DFT results

1. BaCu₂O₂ (#141): an independent-particle absorption spectrum (r2SCAN, shifted to HSE06's gap) Δn at 589 nm 0.048, RI at 589 nm 2.37, calculated absorption onset relative to the band gap 0.17 eV
2. InPt₂Sb (#51): DFT (r2SCAN) formation enthalpy -0.6 eV atom⁻¹
3. Ca₃LaPd₄ (#229): DFT (r2SCAN) volumetric mass density 6.38 g/cc, formation energy ΔE_cp relative to the most competing phases 16 meV atom⁻¹, cohesive energy 4.04 eV atom⁻¹, density of states at the Fermi level 0.30 per eV per atom
4. AgCdP₂Y (#156): r2SCAN+rVV10 magnetization M 0.0 μB per atom
5. As₂K₃Tl₃ (#65): DFT (r2SCAN) V/N 35 Å3/atom
6. tristrontium tungstate (#14): DFT (r2SCAN) (remark: without LO-TO splitting) top zone-centre optical mode 799 cm⁻¹
7. PdSiTi (#62): DFT (r2SCAN) V/N 15 Å3/atom
8. La4Mg (I4/m): PBEsol with the coupling to phonons Sommerfeld coefficient 35.05 mJ/(mol K²)